rhombohedral BiNiO₃ (bismuth nickelate) (space group R3c) | PBEsol+DMFT | maximum long-time d-shell magnetic moment in the paramagnetic phase 0.615 μ_B | max. instantaneous d moment 1.381 μ_B | quasi-particle mass in units of the bare band mass 2.615
monoclinic B₆NbV (space group Cm), fixed MnVB₆ cell | TPSS | calculated bandgap 0.00 eV
orthorhombic Pb₂S₂SeZn (space group Cmc2₁) | DFT (PBEsol) | conduction-band effective mass 0.37 m0
tetragonal TaTi₃ (space group I4/mmm) | WC | average volume per atom 17.0 A^3/atom
orthorhombic BBaF₅ (space group Pmn2₁), +1.5% biaxial (001) strain at constant perpendicular cell length | DFT (PBEsol) | conduction-band effective mass 0.57 m0
tetragonal CaPb₂S₃ (space group I4/mmm) | PBE0 | calculated Eg^dir 2.247 eV
rhombohedral TiSe₂ (titanium diselenide) (space group R3̄m) | r2SCAN+rVV10 | a-axis lattice constant 3.544 Å | unit-cell edge length c 37.09 Å | crystal density 5.081 g/cm3 | mean nearest-neighbor separation 2.551 Å | shortest interatomic distance involving Ti 2.550 Å; vs observed: TiSe2 (hexagonal, P-3m1): density 5.26 g/cm³
rhombohedral Ni₂S₃ (nickel(III) sulfide) (space group R3̄m), external pressure of 4.5 GPa | r2SCAN+D3(BJ) | density of states N(E) averaged over approximately EF ± 0.2 eV 0.325 states/eV per atom
tetragonal PbS₂ (lead(IV) sulfide) (space group P4/nmm), fixed NpS₂ cell | r2SCAN meta-GGA (remark: without LO-TO splitting) | highest optical phonon frequency at Γ 231 cm-1
cubic NiPt₇ (space group Fm3̄m), uniaxial strain ε = -1% along [111] | r2SCAN meta-GGA (remark: doubtful) | average volume per atom 14.8 A^3/atom
antiperovskite Lu3AlC (space group Pm-3m), on the lattice of Lu3TlC | PET-MAD-S 1.6 (machine-learned potential) (remark: without LO-TO splitting) | highest optical phonon frequency at Γ 415 cm-1
trigonal AuBi₂Pt (space group P3̄m1) | DFT-LDA | heat of formation -0.08 eV per atom
monoclinic HfSSe₃Ti (space group Pm) | r2SCAN+D3(BJ) | minimum first-shell distance around Se 2.560 Å | first-shell Se bond distance (max.) 2.652 Å
tetragonal InMg₂Pt₂Zn (space group P4̄m2), external pressure of 8 GPa | DFT (PBEsol) | calculated bandgap 0.00 eV
perovskite yttrium scandate, uniaxial strain ε = -1% along [001] | GW (G0W0 from r2SCAN) | strong-absorption edge at α = 10 × 10⁴ cm⁻¹ 7.213 eV | 589 nm reflectivity 10.60 % | refractive index at 589 nm 1.966 | optical constant k at λ = 589 nm 0.000 | refractive index at 193 nm 2.391 | optical constant k at λ = 193 nm 0.000
zircon-type CrLuO₄, antiferromagnetic order between adjacent (001) planes | optPBE-vdW | density of states N(E) averaged over approximately EF ± 0.4 eV 0.439 states/eV per atom | highest spin magnetic moment among all atomic sites 0.817 μ_B
tetragonal GeNbZr (space group P4/nmm) | MACE-MPA-0 (machine-learned potential) | bulk modulus 156 GPa
orthorhombic AsP₂Sb₅Ti₈ (space group Fmm2) | SevenNet-0 (machine-learned potential) (remark: doubtful: it relaxed to a cell whose proportions differ from the given one's by over 8%) | average volume per atom 19.6 A^3/atom
tetragonal CrInRh₂ (space group I4/mmm) | DFT-LDA | density of states N(E) averaged over approximately EF ± 0.4 eV 0.912 states/eV per atom | highest spin magnetic moment among all atomic sites 2.127 μ_B
monoclinic RhSSn (space group P2₁/c) | DFT-LDA | calculated Eg^dir 0.541 eV
tetragonal CdPb₄S₅ (space group I4) | PET-OMAD-S (machine-learned potential) | heat of formation -0.54 eV per atom
tetragonal CuGaMg₂Se₄ (space group I4̄), external pressure of 4 GPa | DFT (PBEsol) | average volume per atom 22.5 A^3/atom
tetragonal AlGaInN₃ (space group I4mm) | r2SCAN meta-GGA | average volume per atom 10.9 A^3/atom
tetragonal Cs₂H₄Ni (space group I4/mmm) | SevenNet-0 (machine-learned potential) | lowest q = 0 optical phonon frequency ν_opt (minus sign if imaginary) -65.02 cm-1